the Ge(GeH3)2(OH)-SiH3 + HO2⁻ reaction in aqueous solution (Ge–Si bond oxidation, SiGe cluster model) (reactants plus 3 explicit H2O, etchant conc. 1 M, multistep oxidative route) was studied in LC-ωPBE-D3(BJ)/SMD//B3LYP-D4 (remark: this method missed its lab check; no saddle was found, so a constrained structure stands in for it), where its ΔG_TS2 relative to the free reactants (Ge-Si breaking, T = 25 °C) equals 43.7 kJ/mol. isolated Hf adatom on an unsupported 1T-PtSe2 monolayer was studied in dielectric-dependent range-separated hybrid r2SCAN (remark: the same atoms are lower as another defect; such values missed their lab check), where its E(0/+) - E_VBM equals 0.53 eV, its E_CBM - E(0/+) equals 1.94 eV and its CTL (+1/0) w.r.t. vacuum equals -5.91 eV. Within LAK on r2SCAN geometries, an O atom (bonded to 1 Ga and 3 Zn at 1.86 to 2.22 Å) in amorphous Ga-Zn mixed oxide with a molar Ga-to-Zn ratio of 1:5 (pristine structure from quench run 2) (remark: such values missed their lab check; a learned potential made the glass) is found to have a ¹⁷O quadrupolar coupling constant C_Q of 3.33 MHz. Interstitial Ru in monoclinic HfO2 [P21/c] (charge +1, spin 1/2, about Ci symmetry, nucleus: Hf with 7 O at 2.07 to 2.26 Å and 1 Ru at 2.52 Å, 2.52 Å from the atom with the most spin, mean of 2 alike) was studied in PBEsol on HSE06 geometries (remark: hardly checked against measurements for such a metal; the isotropic part lacks core polarization), where its Hf-177 isotropic HFCC equals -1.42 MHz and its dipolar ¹⁷⁷Hf hyperfine coupling constant T (A∥ = a_iso + 2T) equals 0.33 MHz. Interstitial Ni in zinc-blende GaAs [F-43m] (net spin 1 μB at charge +1 and 0 μB at charge 0, in a metastable form at charge 0) was studied in r²SCAN (remark: one charge would lose its carrier to a band; such values missed their lab check), where its reorganization energy in charge state 0, from the optimized geometry of charge state +1 equals 0.61 eV. Within PBE0-D3(BJ)//ωB97X-D3(BJ), the gas-phase dissociative ionization e⁻ + MoO2(OMe) → MoO2 + OCH3⁺ (rearranged) + 2 e⁻ (remark: not checked against measurements) is found to have a 0 K thermochemical threshold energy of 11.65 eV. Within ωB97X-D3(BJ), gaseous RuCpMe (name: (cyclopentadienyl)(methyl)ruthenium) is found to have a stockholder (Hirshfeld) charge on Ru of 0.37 e, a net Hirshfeld charge on the C₅H₅ ligand of -0.11 e and a methyl ligand Hirshfeld charge q(Me) of -0.25 e. the gas-phase ion-pair formation e⁻ + [Al(NMe2)3]2 → Al(NMe2)3⁺ + Al(NMe2)3⁻ + e⁻ was studied in r2SCAN-D4//ωB97X-D3(BJ) (remark: not checked against measurements), where its 0 K thermochemical threshold energy equals 9.21 eV. Within harmonic transition-state theory on RPBE//rev-vdW-DF2, the MoSi2(10-11) surface reaction CH3NH* → CH2NH* + H* (hexagonal crystal structure, Si-terminated slab) is found to have a log10 of the rate constant of the forward reaction in s⁻¹ at 200 °C of -2.4, a log10 of the rate constant of the forward reaction in s⁻¹ at 300 °C of 0.2, a log10 of the rate constant of the forward reaction in s⁻¹ at 400 °C of 2.1 and a log₁₀(k_−1/s⁻¹), reverse step, per site with θ = 1 for each reacting adsorbate, T = 300 °C of 2.4. Within RPBE//rev-vdW-DF2, *CH3NH → *CH3N + *H on NbSi2(10-12) (Si-terminated) is found to have an Ea from the adsorbed reactant of 1.32 eV. thermal ALD of RhSi on Si-terminated MnP-type RhSi(011) (axes b < a < c) from Rh(CH2CHCH2)3, then Si2H6 (doses: 10 Pa for 2 s then 100 Pa for 10 s, with 5 s purges) was studied in a mean-field microkinetic model on optB88-vdW//rev-vdW-DF2 (worse than guessing on published processes) (remark: this model missed its lab check; growth from the precursor alone may be false; the precursor already loosens a ligand as it lands; the model has no sink for the precursor's carbon, so any that stays limits growth; self-limited growth), where its net Rh GPC at 300 °C equals 3.9 atoms/nm² and its net Si GPC at 300 °C equals 5.1 atoms/nm². The Hf_{Si} defect in beta-Si3N4 (global-minimum configuration found for each charge state) was studied in HSE06 (remark: not checked against measurements), where its E(-/0) - E_VBM equals 4.73 eV, its d(ET − EV)/dp, 0/-1 level equals 9 meV/GPa and its pressure dependence of the (0/-1) level depth below EC, d(EC − ET)/dP equals 5 meV/GPa. Within r²SCAN, an O atom (bonded to 2 In, 1 Ga and 1 Zn; 3.32 Å from the defect) at an O vacancy (charge 0; the missing O was bonded to 2 Ga and 1 Zn; nearest metals Ga at 1.3 Å, Zn at 1.9 Å, Ga at 2.5 Å, Ga at 3.1 Å and Zn at 3.4 Å) in amorphous InGaZnO4 (remark: such values missed their lab check; a learned potential made the glass) is found to have a ¹⁷O quadrupolar coupling constant C_Q of 2.46 MHz and an EFG asymmetry parameter η of 0.67. the second transition state in the aqueous cleavage of the Zn-O bond of Zn(OH)(H2O)2-OSn(OH)3 (a cluster model of an oxide of In, Ga, Zn or Sn, such as IGZO or ITO) by oxalic acid (3 further explicit waters, etchant at 1 mol/L, a path on which the metal first binds the new group; at this point: Zn-O forms) was studied in B3LYP-D4/C-PCM (remark: the vibrations don't confirm a saddle), where its Zn–O(leaving group) distance equals 1.991 Å, its magnitude of the imaginary wavenumber equals 29 1/cm, its zinc–oxygen separation along the forming bond equals 3.051 Å and its entering group–reaction centre–leaving group angle equals 59 °. An F atom (in F4W; bonded to W, and to Mo of the surface; one of 3 alike) of the adsorbed product of the step WF5* → WF4* + F* (earlier: WF6 dissociates at its bond to F) on bare Mo(110) surface (coverage 0.89 × 10¹⁴ cm⁻²) was studied in r2SCAN on r2SCAN+rVV10 geometries (remark: the product may have lower forms), where its ground-state Bader charge of F equals -0.70 e, its atoms-in-molecules (AIM) charge on F with the core vacancy present and its charge counted equals -0.04 e, its adsorbate Bader electron gain in the core-hole state (overstates charge transfer) equals 0.70 and its max–min spread in initial-state F 1s chemical shifts among like atoms equals 0.32 eV. A periodically ordered alloy containing 1 B_Si per 16 Si lattice sites in Si [Fd-3m, No. 227] (F-43m Si15B cell, zero net charge, (111)[11-2] shear deformation with all other strains free to relax) was studied in r²SCAN, where its strain perpendicular to the slip plane at a shear strain of 21% equals -0.2 %, its strain perpendicular to the slip plane at a shear strain of 24.5% equals -0.2 %, its strain perpendicular to the slip plane at a shear strain of 28% equals -0.4 %, its strain perpendicular to the slip plane at a shear strain of 31.5% equals -0.5 %, its strain perpendicular to the slip plane at a shear strain of 35% equals -0.7 % and its strain perpendicular to the slip plane at a shear strain of 38.5% equals -1.0 %. Within LC-ωPBE-D3(BJ)/SMD//B3LYP-D4, the aqueous cleavage of the Si-O bond of SiH3-OH by HF2⁻ (3 further explicit waters, etchant at 1 mol/L, an alternative to the lowest path found, associative path) (remark: this method missed its lab check; rough, as a constrained structure stands in for a saddle) is found to have a Gibbs free energy of activation ΔG‡ at 25 °C for the greatest climb from the reactants or any previously reached minimum of 68.7 kJ/mol. Ti(OiPr)4 adsorbed on hydroxylated monoclinic ZrO2(-111), with 4.5 bridging OH per nm² (coverage 0.56 per nm², intact) was studied in r2SCAN+rVV10 (remark: a bond of the surface opens), where its distortion energy of the surface on adsorption equals 1.32 eV, its adsorbate deformation energy equals 2.40 eV, its interaction term of the adsorption energy, with adsorbate and surface in their deformed geometries equals -6.91 eV and its nonlocal dispersion contribution to the adsorption energy equals -1.10 eV. The V_{N} defect in GaN (spin-1/2 defect with charge +2 in a roughly C_3v configuration) was studied in DD-PBE0 on HSE06 geometries (remark: this charge is never the stable one), where its total spin-up minus spin-down population of the Ga atoms equals 0.65 electrons and its total spin-up minus spin-down population of the N atoms equals 0.35 electrons. Within scalar-relativistic r2SCAN, a pair of neutral Be and Na atoms in vacuum (energetically lowest electronic state obtained) is found to have a highest occupied molecular orbital energy at a separation of 1.2 Å of -3.52 eV, a highest occupied molecular orbital energy at a separation of 1.3 Å of -3.45 eV, a highest occupied molecular orbital energy at a separation of 1.4 Å of -3.33 eV, a highest occupied molecular orbital energy at a separation of 1.5 Å of -3.19 eV, a highest occupied molecular orbital energy at a separation of 1.6 Å of -3.04 eV and a highest occupied molecular orbital energy at a separation of 1.8 Å of -2.76 eV. the gas-phase reaction WF6 + Si(OCH3)(OSiH3)3 → W(CH3O)F5 + SiF(OSiH3)3 (second reactant: a molecular model of a methoxy group; surface modeled: silica) was studied in CCSD(T)//ωB97X-D3(BJ) (remark: not checked against measurements), where its ΔH of reaction at 298 K equals -60.1 kJ/mol. Within r²SCAN, an In atom (neighbours O at 2.08, 2.11, 2.14, 2.14 and 2.24 Å; nearest metal In at 3.19 Å) in amorphous indium gallium zinc oxide with an atomic ratio of In:Ga:Zn = 4:2:3 (pristine structure from quench run 3) (remark: not checked against measurements; a learned potential made the glass) is found to have an In 1s binding energy shift in the initial-state approximation, relative to the In mean in the pristine film of 0.01 eV. The etch reaction ZrF4(s) + 3 CF3COOH(g) → ZrF(CF3COO)3(g) + 3 HF(g) of bulk ZrF4 [C2/c] was studied in rev-vdW-DF2//r2SCAN+rVV10 (remark: only r2SCAN+rVV10 has a lab check's verdict), where its total reaction energy per atom removed equals 2.63 eV. Within optB88-vdW//rev-vdW-DF2, the reaction IrO(EtCp)* → Ir(EtCp)* + O* on Ir(211) (remark: this method puts whole depositions too far uphill) is found to have a reaction energy for separately adsorbed reactants and products of -0.93 eV.